## Si–O bond cleavage at Si(OH)₂-O in the Si(OH)₂O(SiH₂O) ring (a cluster model of strained SiO₂) by HF in aqueous solution, 3 further explicit waters, etchant at 1 mol/L, associative path
DLPNO-CCSD(T)/CBS//B3LYP-D4 plus ωB97M-V/SMD solvation results
remark: this method missed its lab check; the change with temperature is unreliable
log10 of the Eyring rate constant per bond (s⁻¹) at 80 °C and 1 M etchant: 6.0

## Si–Si cleavage through HF-assisted water attack on Si(SiH₃)(OH)₂-SiH₃ (a molecular model of silicon) in aqueous solution, 3 further explicit waters, etchant at 1 mol/L, direct path with no adduct
ωB97M-V/C-PCM//B3LYP-D4 results
remark: this method missed its lab check; the change with temperature is unreliable
log10 of the Eyring rate constant per bond (s⁻¹) at 80 °C and 1 M etchant: -5.5

## Si-C bond-breaking step in wet etching of low-k OSG (modeled by the SiF₃-CH₃ cluster) by aqueous F⁻, 3 further explicit waters, etchant at 1 mol/L, associative path
r2SCAN-D4/SMD//B3LYP-D4 results
remark: this method missed its lab check; the change with temperature is unreliable
log10 of the Eyring rate constant per bond (s⁻¹) at 80 °C and 1 M etchant: -4.8

## aqueous cleavage of the Si-O bond of Si(CH3)3-OSiH3 (a cluster model of a low-k organosilicate) by water (helped by F⁻), 3 further explicit waters, etchant at 1 mol/L, direct path with no adduct
ωB97M-V/C-PCM//B3LYP-D4 results
remark: this method missed its lab check; the change with temperature is unreliable
log10 of the Eyring rate constant per bond (s⁻¹) at 80 °C and 1 M etchant: -5.4

## the aqueous cleavage of the Si-H bond of SiH(SiH3)2-H (a cluster model of silicon) by two HF, 3 further explicit waters, etchant at 1 mol/L, its parts already together, associative path
ωB97M-V/C-PCM//B3LYP-D4 results
remark: this method missed its lab check; the change with temperature is unreliable
log10 of the Eyring rate constant per bond (s⁻¹) at 80 °C and 1 M preassociated etchant: -4.4

## H₃O⁺-assisted cleavage of the Si–O bond by HF in water for the SiF₃-OSi(OSiH₃)₃ cluster model of SiO₂, 3 further explicit waters, etchant at 1 mol/L, its parts already together, associative path
LC-ωPBE-D3(BJ)/SMD//B3LYP-D4 results
remark: this method missed its lab check; the change with temperature is unreliable
log10 of the Eyring rate constant per bond (s⁻¹) at 80 °C and 1 M preassociated etchant: 3.4

## aqueous cleavage of the Si-O bond of SiF2-O in the ring SiF2O(SiH2O)3 (a cluster model of SiO2) by OH⁻, 3 further explicit waters, etchant at 1 mol/L, associative path
PBE0-D3(BJ)/SMD//B3LYP-D4 results
remark: this method missed its lab check; the change with temperature is unreliable
log10 of the Eyring rate constant per bond (s⁻¹) at 80 °C and 1 M etchant: 4.4

## aqueous-phase Si–H bond breaking induced by HF₂⁻ in the SiH(GeH₃)F–H cluster representing SiGe, 3 further explicit waters, etchant at 1 mol/L, associative path
PBE0-D3(BJ)/SMD//B3LYP-D4 results
remark: this method missed its lab check; the change with temperature is unreliable
log10 of the Eyring rate constant per bond (s⁻¹) at 80 °C and 1 M etchant: 2.9

## cleavage of the Si-N bond in Si(NHSiH₃)(NH₂)₂-NHSiH₃ (a Si3N4 model cluster) by aqueous F⁻, 3 further explicit waters, etchant at 1 mol/L, associative path
PBE0-D3(BJ)/SMD//B3LYP-D4 results
remark: this method missed its lab check; the change with temperature is unreliable; ωB97M-V's Si-N barriers are far below those from measured etch rates
log10 of the Eyring rate constant per bond (s⁻¹) at 80 °C and 1 M etchant: -1.2

## aqueous cleavage of the Si-N bond of Si(NH2)2-NH in the ring Si(NH2)2NH(SiH2NH) (a cluster model of silicon nitride) by F⁻, 3 further explicit waters, etchant at 1 mol/L, associative path
PBE0-D3(BJ)/SMD//B3LYP-D4 results
remark: this method missed its lab check; the change with temperature is unreliable; ωB97M-V's Si-N barriers are far below those from measured etch rates
log10 of the Eyring rate constant per bond (s⁻¹) at 80 °C and 1 M etchant: 2.7

## aqueous-phase scission of the silicon–oxygen bond in Si(OSiH₃)(OH)₂-OSiH₃ (a molecular model for SiO₂) by the NH₂O⁻ ion, 3 further explicit waters, etchant at 1 mol/L, associative path
r2SCAN-D4/SMD//B3LYP-D4 results
remark: this method missed its lab check; the change with temperature is unreliable
log10 of the Eyring rate constant per bond (s⁻¹) at 80 °C and 1 M etchant: 3.6

## aqueous-phase scission of the tantalum–oxygen bond in TaO(OH)₂-OTaO(OH)₂ (a molecular model for Ta₂O₅) by the OH⁻ ion, 3 further explicit waters, etchant at 1 mol/L, hydrolysis
r2SCAN-D4/SMD//B3LYP-D4 results
remark: this method missed its lab check; the change with temperature is unreliable; the metal has fewer neighbors than in many solids, so may react far more easily than its film; the metal may hold too few waters; ωB97M-V's barriers on metals are below measured ones; forms with a further bridge, which can be much lower, were left out
log10 of the Eyring rate constant per bond (s⁻¹) at 80 °C and 1 M etchant: 2.2